- dissociation of adsorbed Cu(CH3) into Cu* and CH3* on Cu(111): optB88-vdW//rev-vdW-DF2 (remark: this method puts whole depositions too far uphill) energy of reaction with all species adsorbed separately 0.22 eV
- CHCCHCCH* → CHCCH* + CHC* on Mo(110): RPBE//rev-vdW-DF2 (remark: not checked against measurements) energy of reaction with all species adsorbed separately -0.30 eV
- ruthenium (0001) with 100% of its fcc hollows filled by adsorbed H, reaction SiMe3(NMe2) → SiMe3* + NMe2* (SiMe3(NMe2) = (dimethylamino)trimethylsilane), lateral cell area: 1.01 nm²: RPBE//r2SCAN+rVV10 (remark: not checked against measurements) ΔE_rxn (separated reactants → adsorbed products) 2.38 eV
- CH2CHCH2(ads) → CH2CCH2(ads) + H(ads) on the Ir(111) surface: rev-vdW-DF2 (remark: not checked against measurements) energy of reaction with all species adsorbed separately -0.05 eV
- TiSi(210) surface reaction CH2* → CH* + H* (Si-terminated slab, cell edges b < c < a): optB88-vdW//rev-vdW-DF2 (remark: not checked against measurements) energy of reaction with all species adsorbed separately 0.31 eV
- α-quartz SiO2(0001) with a silanol number of 9.7 OH/nm² (all geminal), etch step (*O)SiF3 + PF5(g) → *OPF4 + SiF4(g) (PF5 breaking the last Si-O back bond; once the site has reacted with 1 HF), periodic slab with a lateral area of 1.44 nm²: rev-vdW-DF2//r2SCAN+rVV10 (remark: not checked against measurements; other bonds change too) overall reaction energy (isolated reactants to isolated products) -0.29 eV, E(adsorbed products) − E(separated reactants) 1.85 eV
- Si(100)-(2×1):H with one H on each dimer atom, etch step F2(g) → F (on a further Si and a further Si) + F (on its neighbour Si), with the surface's Si-Si parted (the first reaction of F2 near the Ge-Si back bond of (*Si)2(*SiH)GeH; Ge in place of the reacting Si atom), lateral cell area of 1.18 nm²: rev-vdW-DF2//r2SCAN+rVV10 (remark: not checked against measurements) reaction energy from the separated reactants to the product -5.40 eV
- the reaction Ta(NH3)Cp(CO)* → TaCp(CO)* + NH3* on N-terminated ε-TaN(10-11): rev-vdW-DF2 (remark: this method puts whole depositions too far uphill) energy of reaction with all species adsorbed separately -0.93 eV
- CHOH(a) → CH(a) + OH(a) at the Al-terminated RuAl(100) surface: optB88-vdW//rev-vdW-DF2 (remark: not checked against measurements) energy of reaction with all species adsorbed separately -1.45 eV
- clean W(110), reaction [C2H6N]* + HfI4 → I* + [C2H6N]HfI3 at a full inhibitor layer of bis(dimethylamino)dimethylsilane (bound by SiMe2(NMe2)2 → SiC4H12N* + C2H6N*; 1.3 per nm²), lateral cell area: 1.48 nm²: rev-vdW-DF2//r2SCAN+rVV10 (remark: not checked against measurements) ΔE_rxn (separated reactants → adsorbed products) -1.31 eV, overall reaction energy, separated reactants to separated products -0.62 eV
- bare TiN(100), reaction MoOF4 → MoOF3* + F* at a full inhibitor layer of aniline (bound by aniline → C6H6N* + ½ H2; 4.5 per nm²), 1.78 nm² cell: r2SCAN+rVV10 (remark: not checked against measurements; other bonds change too; the inhibitors move aside, over an unknown barrier) ΔE_rxn (separated reactants → adsorbed products) -3.43 eV
- reaction Al(N(CH3)3)* → Al* + N(CH3)3* on Rh(111) precovered with 11.9 AlF per nm², simulation cell of 1.01 nm² in the surface plane: optB88-vdW//rev-vdW-DF2 (remark: this method puts whole depositions too far uphill; the layer rearranges into a higher form than its reference, and a lower one may exist; the search may have missed a lower arrangement of the layer) energy of reaction with all species adsorbed separately 0.06 eV
- surface reaction SiH2N(C(CH3)(NCH(CH3)2))(CH(CH3)2)(ads) → SiHN(C(CH3)(NCH(CH3)2))(CH(CH3)2)(ads) + H(ads) on CoSi(100) with Co/Si termination: optB88-vdW//rev-vdW-DF2 (remark: not checked against measurements) energy of reaction with all species adsorbed separately 0.31 eV
- reaction CH3NH2* → CH3NH* + H* on Ru/Si-terminated CsCl-type RuSi(110): r2SCAN+rVV10//rev-vdW-DF2 (remark: not checked against measurements) energy of reaction with all species adsorbed separately 0.49 eV
- reaction CH2NH* → CHNH* + H* on Si-terminated ZrSi2(021) (axes c < a < b): rev-vdW-DF2 (remark: not checked against measurements) energy of reaction with all species adsorbed separately -0.06 eV
- reaction AlCpI2* → AlCpI* + I* on Al-terminated Al3Ti(110): r2SCAN+rVV10//rev-vdW-DF2 (remark: this method puts whole depositions too far uphill) energy of reaction with all species adsorbed separately 0.02 eV